Calculated properties

crystal; space group; system; theory; remark; result
quartz-type GeO2; -; yttrium dopant on a germanium site next to an yttrium dopant on a germanium site (YGe–YGe); r2SCAN meta-GGA; "Y_Ge–Y_Ge(-2) is lower with its parts further apart; Y_Ge–Y_Ge(-2) may not be converged"; (0/-2) CTL above the VBM 2.26 eV
Ba2IrPdN; P4/mmm; -; r2SCAN+rVV10; -; "main component V_zz of the EFG tensor at Ir -66.9 ×10²¹ V/m²; EFG asymmetry (Ir) 0.00"
AgIn3As2S2; P-4m2; holes; HSE06 + spin-orbit coupling; -; "S at carrier concentration 1e+18 cm⁻³ and T = 900 K 172 μV K⁻¹; S at carrier concentration 1e+19 cm⁻³ and T = 900 K 470 μV K⁻¹; S at carrier concentration 1e+20 cm⁻³ and T = 900 K 288 μV K⁻¹; S at carrier concentration 1e+21 cm⁻³ and T = 900 K 127 μV K⁻¹"
ε-InSe; P-6m2; holes; r2SCAN + spin-orbit coupling; The undoped crystal's own electrons and holes change the coefficient by 10 μV/K or more up to 10¹⁸ per cm³ at 900 K, and the second set's often at heavier doping and lower temperature too. Those values hang on the gap, and on giving electrons and holes the same relaxation time. r2SCAN usually makes a gap too narrow. HSE06 gives these bands a gap of 1.13 eV; S at carrier concentration 1e+21 cm⁻³ and T = 300 K 24 μV K⁻¹
La2RuPt3Si4; P-4m2, no. 115; -; r2SCAN meta-GGA; -; "unsigned quadrupole coupling constant (QCC) of Ru 42.0 MHz; highest-frequency Ru NQR line 12.6 MHz"
RbNpS2; P63/mmc, no. 194; -; r2SCAN+rVV10 shifted to the HSE06 gap; -; 589 nm absorption coefficient due to k-conserving transitions 23 per μm
Bi2CuSbO6; P21/c, no. 14; silicon dopant on an antimony site (SiSb), at the chemical potential limit most favorable to the defect; r2SCAN with HSE06 band edges; further charges may be stable; formation energy at the VBM for charge state 0 1.62 eV
6H-SiC; P63mc; electrons; HSE06 + spin-orbit coupling; -; S at carrier concentration 1e+21 cm⁻³ and T = 900 K -106 μV K⁻¹
Ni2P5O16; P2/c, no. 13; -; r2SCAN+U; -; "C12 8.1 GPa; C13 23.7 GPa"
ZrSnF6; P2/c, no. 13; niobium dopant on a zirconium site (NbZr); r2SCAN+rVV10 with HSE06 band edges; -; "(+1/0) CTL above the VBM 2.74 eV; (+1/0) CTL below the CBM 2.29 eV; (0/-1) CTL below the CBM 1.04 eV"
RbFe(SeO3)(SeO4); R-3m, no. 166; -; r2SCAN + spin-orbit coupling; -; "orbital moment μ_L of Fe for spins parallel to the a axis 0.015 μB; orbital moment per Fe atom for M ∥ [0.50 1 0.27] 0.016 μB"
Mn2B3; Cmcm, no. 63; -; r2SCAN + spin-orbit coupling; -; "MCA constant 0.017 MJ/m³; MCA energy 0.0021 meV per magnetic atom"
CaPdAuGe; P4/nmm, no. 129; -; r2SCAN meta-GGA; -; "main component V_zz of the EFG tensor at Au -12.9 ×10²¹ V/m²; EFG asymmetry (Au) 0.00; unsigned quadrupole coupling constant (QCC) of Au 170 MHz; highest-frequency Au NQR line 85.0 MHz"
NiIrB; Fdd2; -; r2SCAN + spin-orbit coupling; -; "μ_orb of Ir (spins ∥ c) 0.012 μB; m_orb(Ni) for M ∥ b 0.018 μB; m_orb(Ir) for M ∥ b 0.013 μB"
I41md TaAs(001) on Pm-3m YAg(100); -; -; r2SCAN+rVV10; the work of separation and contact potential missed their lab checks; "work of separation (WoS) 2.37 J/m²; shortest distance across the interface 2.69 Å"
CsVMo2O8; P-3m1, no. 164; -; r2SCAN + spin-orbit coupling; -; "orbital moment per V atom for M ∥ [0.50 1 0.22] -0.051 μB; orbital moment per V atom for M ∥ [−0.30 −0.59 1] -0.049 μB"
MgIrAs; Pnma; -; r2SCAN meta-GGA; -; "main component V_zz of the EFG tensor at Ir 14.5 ×10²¹ V/m²; EFG asymmetry (Ir) 0.78"
Mg5Pt; Cmcm, no. 63; -; r2SCAN meta-GGA; -; "main component V_zz of the EFG tensor at Pt -11.6 ×10²¹ V/m²; EFG asymmetry (Pt) 0.74"
Na2Hg(SO4)2; C2/c, no. 15; -; r2SCAN meta-GGA; -; "main component V_zz of the EFG tensor at Hg 23.0 ×10²¹ V/m²; EFG asymmetry (Hg) 0.45"
TiIrP; Pnma; 193Ir Mössbauer spectrum; r2SCAN meta-GGA; -; "QS(Ir) 0.69 mm/s; main component V_zz of the EFG tensor at Ir 3.98 ×10²¹ V/m²; EFG asymmetry (Ir) 0.92"
Co2NiGa2; Cmcm, no. 63; -; r2SCAN + spin-orbit coupling; -; "MCA constant 0.079 MJ/m³; MCA energy 0.014 meV per magnetic atom; magnetic anisotropy field H_K 0.38 T; dimensionless magnetic hardness (κ) 0.60; theoretical maximum energy product 55 kJ/m³"
K2EuCuCl6; P-1, no. 2; -; r2SCAN+U+rVV10; -; "E_F-referenced center of mass of the occupied Cu 3d partial DOS -2.83 eV; occupation n_3p per Cl atom 5.6; E_F-referenced center of mass of the occupied Cl 3p partial DOS -3.09 eV"
Gd2O3(110) covered by Cu3VS4(110); -; -; r2SCAN+rVV10; -; "work of separation (WoS) 0.93 J/m²; interfacial dipole shift 3.25 eV"
Nb2B3; Cmcm, no. 63; B(i) diffusion, path: the easiest; r2SCAN on a learned potential's paths; -; migration barrier 1.68 eV